Q: What does r2SCAN on r2SCAN+rVV10 geometries give for tungsten-doped 2H-MoS₂ (P63/mmc) at a doping level of 7.7×10²⁰ atoms/cm³ (4.17% Mo-site substitution) (layered crystal in bulk form, neutral dopant superlattice, r2SCAN+rVV10 cell parameters of the undoped host, SOC excluded) (remark: not checked against measurements)?
A: The shift of the valence band maximum on doping, referenced to the host atomic cores is 0.002 eV, the fraction of spectral weight preserved at the valence band edge is 100 %, the tungsten character of the valence band edge is 2.0 %, the energy shift of the bottom of the conduction band on doping, with the cores of the host atoms lined up is 0.004 eV, the Bloch spectral weight of the CB edge is 98 % and the CBM weight on W is 0.6 %.

Q: What does r²SCAN give for monoclinic β-Ga₂O₃ (C2/m) with 4.17% of the Ga atoms replaced by Bi (1.6×10²¹ cm⁻³) (periodically repeated neutral dopants, site with 6 O neighbors and point symmetry m, r2SCAN lattice constants of the pristine host, no SOC) (remark: not checked against measurements)?
A: The shift of the valence band maximum on doping, referenced to the host atomic cores is -0.016 eV, the fraction of spectral weight preserved at the valence band edge is 91 % and the bismuth character of the valence band edge is 0.2 %.